DFT results

| crystal | symmetry | case | theory | remark | result |
|---|---|---|---|---|---|
| RbGaF3 | Fm-3m, #225 | - | r²SCAN | - | total magnetic moment per atom 0.0 μB/atom |
| B3Se2S3I | P21/m, #11 | - | r2SCAN+rVV10 | - | total magnetic moment per atom 0.0 μB/atom |
| orthorhombic CsSnBr3 | - | - | r²SCAN | - | ΔEf -1.4 eV per atom |
| Na3CuC4 | R3m, #160 | - | DD-r2SCANH with spin-orbit coupling | - | DD-r²SCANH direct–fundamental gap difference Eg,dir − Eg 0.17 eV |
| CsIO3 | R3m | wavelength: 1064 | at 1064 nm, r2SCAN carried to HSE06's gap by Miller's rule | - | largest effective NLO coefficient among phase-matching directions at 1064 nm 5.45 pm/V; phase-matched figure of merit d_eff²/n³ at 1064 nm 4.91 pm²/V²; powder SHG coefficient at 1064 nm 6.07 pm/V; maximum SHG coefficient d for parallel pump and harmonic polarizations at 1064 nm 8.19 pm/V |
| CdSnTeO6 | P312 | - | r2SCAN+rVV10 | - | ΔEf -1.5 eV per atom |
| RbGeCl3 | R3m, #160 | - | r2SCAN+rVV10 | - | total magnetic moment per atom 0.0 μB/atom |
| LiScZrO4 | Pmn21 | - | r²SCAN | - | total magnetic moment per atom 0.0 μB/atom |
| KPd2Br4Cl | Cc, #9 | - | HSE | - | calculated electronic band gap 2.1 eV |
| CeCo9Si4 | I4/mcm, #140 | - | r²SCAN | the magnetic order is undecided | largest atom-resolved magnetic moment 1.71 μB; net magnetization 0.75 T; magnitude of the spin polarisation P at the Fermi energy 52 % |
| LuHO | P4/nmm | - | r2SCAN+rVV10 | - | ΔEf -2.4 eV per atom |
| Eu3BrCl5 | P3m1, #156 | - | r2SCAN+U, with Eu²⁺ and U = 5 eV | - | energy position of the first unoccupied 4f state from r²SCAN+U 11.8 eV; top of the occupied 4f states (r2SCAN+U) 1.5 eV |
| CsWCl4 | Cmcm, #63 | - | r2SCAN+U+rVV10 | - | ρ 3.95 g/cm³ |
| TlCdSbTe3 | Cc, #9 | - | r2SCAN+rVV10 | - | total magnetic moment per atom 0.0 μB/atom |
| La3Ti2N6 | I4/mmm, #139 | - | GGA-PBE | - | bulk modulus B0 153 GPa |
| Y4Mn5Al3 | C2/m, #12 | - | r2SCAN+rVV10 | the magnetic order is undecided | largest atom-resolved magnetic moment 3.84 μB; net magnetization 0.00 T; magnitude of the spin polarisation P at the Fermi energy 0.0 %; energy of the lowest non-ferromagnetic order relative to the ferromagnetic state -102 meV per magnetic atom |